Computed values

formula & space group & case & method & remark & result & experiment \\
\hline
beta-Si3N4 & P63/m & P-Si pair (P(Si)–Si(N)) & hybrid DFT (HSE06) & some electrons of P_Si–Si_N(-3) may be the host's own; P_Si–Si_N can rearrange into a lower defect & net spin moment (charge -3) 1 μB & - \\
WZ InP & - & In on the P site (In(P)) & hybrid DFT (HSE06) & - & transition level above valence band (-1/-2) 1.37 eV; transition level below conduction band (-1/-2) 0.10 eV & - \\
(1-10) C20H26O16Zn2 surface & P-1 & outermost layer CH2O (out of CH3O2), subsurface C2H2, from the bulk band edges & r2SCAN+rVV10 & - & electron affinity 3.22 eV & - \\
(001) C2 Ca1 surface & I4/mmm & outermost layer C, subsurface Ca, from the bulk band edges & hybrid DFT (HSE06) & - & ionization energy 6.84 eV & - \\
Cu2Ga2Te3Se & C2 & (001) surface, ending in Cu over Te, from the bulk band edges & r2SCAN+rVV10 & - & electron affinity 4.08 eV & - \\
LuSeI & Pmmn & - & r2SCAN+rVV10 & - & energy of formation -1.85 eV/atom & - \\
Ge4 Ni3 Os1 Pm2 & P-4m2 & - & DFT (r2SCAN) & - & nearest neighbours (Ni–Ge) 2.38 Å; nearest neighbours (Os–Ge) 2.45 Å; nearest neighbours (Pm–Ni) 3.13 Å & - \\
Cu2 Mo1 Se4 & P-42m & Se vacancy (V(Se)) & r2SCAN+rVV10 with HSE06 band edges & - & unpaired electrons (charge +1) 1; unpaired electrons (charge 0) 0.00 & - \\
B6 Ba6 O18 Sr1 Zr1 & R-3 & K substitutional on Ba (K(Ba)), at the defect's most favorable μ limit & r2SCAN with HSE06 band edges & further charges may be stable & formation energy with Fermi level in mid gap -0.44 eV & - \\
KTlO2 & R-3m & Tl on K's site & r2SCAN with HSE06 band edges & further charges may be stable & emission width at 300 K (hole capture at charge 0) 0.43 eV & - \\
4H-Ge & - & substitutional As (As(Ge)), 4f site at (1/3, 2/3, 0.16) & r2SCAN with HSE06 band edges & - & transition level above valence band (+1/0) 0.56 eV; transition level below conduction band (+1/0) 0.01 eV & Ge (Fd-3m): defect level below the conduction band = 0.013 eV (for As, donor, substitutional), defect level below the conduction band = 14.17 meV (for As, donor, ground state 1s(A1)) \\
Bi1 Mo1 S1 & C2/m & - & r2SCAN+rVV10 & - & calculated band gap with spin-orbit coupling 0.00 eV & - \\
(010) Bi2 Ca2 O5 surface & P-1 & outermost layer CaBi, subsurface BiO & DFT (r2SCAN) & - & outer atoms move out from slab middle (Ca) -0.65 Å; outer atoms move out from slab middle (Bi) -0.47 Å & - \\
β-Ga2O3 & C2/m & vacancy of Ga next to interstitial H & DFT (r2SCAN) & v_Ga–H_i can rearrange into a lower defect; the host may rearrange around v_Ga(-2); v_Ga can rearrange into a lower defect & binding energy (positive if they attract) (v_Ga(-2) + H_i(+1) → v_Ga–H_i(-1)) 2.38 eV & - \\
Br4 K1 Nb1 O1 & C2 & - & r2SCAN+rVV10 & - & calculated band gap 2.07 eV & - \\
Be1 Cu1 Ga1 Se3 & Cm & H in an interstitial position (H(i)), at the defect's most favorable μ limit & r2SCAN with HSE06 band edges & - & formation energy with Fermi level in mid gap 1.87 eV & - \\